{"compound": "HfSn3O8", "space_group": "C2/m", "system": "on the lattice of HfTi3O8", "method": "SevenNet-l3i5 (machine-learned potential)", "lowest Γ-point phonon frequency excluding acoustic modes (imaginary reported as negative) [1/cm]": 92.75}